We ran DFT (PBE) on FeB-type NiY in Pnma (+2.25% biaxial strain in the (100) plane) and found that its density of states within about 0.2 eV of the Fermi level is 0.761 states/eV per atom.
We ran DFT (PBE) on Fe₄Ni₃Pt in C2/m (+1% biaxial strain in the (001) plane) and found that its density of states within about 0.2 eV of the Fermi level is 0.648 states/eV per atom, its spin polarisation near the Fermi level is -48.17 %, its largest spin moment on one atom is 2.745 μB, its energy relative to the unstrained cell is 1.873 meV/atom and its mean in-plane stress, positive in tension is 2.545 GPa.
When CuNiSn in I4/mmm is calculated with DFT (r2SCAN), the density of states within about 0.2 eV of the Fermi level is 0.416 states/eV per atom.
We ran DFT (LDA) on Bi-I (+1.5% shear strain between [1-100] and [0001]) (remark: doubtful: the k-mesh, or the interpolation on it, may be too coarse) and found that its density of states within about 0.2 eV of the Fermi level is 0.062 states/eV per atom.
We ran DFT (r2SCAN) on MoN₃TaW in R3 (-1.5% biaxial strain in the (0001) plane) and found that its density of states within about 0.2 eV of the Fermi level is 0.461 states/eV per atom, its energy relative to the unstrained cell is 10.71 meV/atom and its mean in-plane stress, positive in tension is -11.40 GPa.
We ran DFT (LDA) on MoReSe₄ in P6̄m2 and found that its density of states within about 0.2 eV of the Fermi level is 0.621 states/eV per atom.
When NTa in P6₃mc is calculated with optB86b-vdW, the density of states within about 0.2 eV of the Fermi level is 0.216 states/eV per atom and the mean Fermi velocity is 2.848 10⁵ m/s.
When ordered Mn₃Sn₀.₅Ge₀.₅ in P4/mmm (+0.5% uniaxial strain along [100]) is calculated with DFT (LDA) (remark: not the ground state), the density of states within about 0.2 eV of the Fermi level is 1.109 states/eV per atom, the spin polarisation near the Fermi level is -22.68 % and the largest spin moment on one atom is 2.550 μB.
When PdPtSi₂ in P2₁/m (-1.5% uniaxial strain along [010]) is calculated with DFT (PBE) (remark: doubtful: the k-mesh, or the interpolation on it, may be too coarse), the density of states within about 0.2 eV of the Fermi level is 0.246 states/eV per atom.
We ran DFT (LDA) on GeSSe in P3m1 (+2% uniaxial strain along [11-20]) and found that its density of states within about 0.2 eV of the Fermi level is 0.213 states/eV per atom, its energy relative to the unstrained cell is 2.403 meV/atom and its uniaxial stress, positive in tension is 1.903 GPa.
When MgNi₄Pb in P6̄m2 (at 10 GPa) is calculated with DFT (PBEsol), the density of states within about 0.2 eV of the Fermi level is 0.629 states/eV per atom.
When N₅Nb₂Ti₂V in R3m is calculated with DFT (PBEsol), the density of states within about 0.2 eV of the Fermi level is 0.463 states/eV per atom.